Calculated properties

Compound, Space group, Theory, Result
Hf4GaSi, "P4/mcc, no. 124", DFT (r2SCAN), mean Bader basin volume (Hf) 18.1 Å³; mean Bader basin volume (Ga) 20.8 Å³; mean Bader basin volume (Si) 21.0 Å³
Mn4Ni8Ga3Ge, R-3m, DFT (r2SCAN), "electrons per atom (filled shells, Ga 4p) 2.9; band centre from the Fermi level (filled shells, Ga 4p) -4.12 eV; electrons per atom (filled shells, Ge 4s) 1.5; band centre from the Fermi level (filled shells, Ge 4s) -10.08 eV; electrons per atom (filled shells, Ge 4p) 3.4; band centre from the Fermi level (filled shells, Ge 4p) -4.68 eV"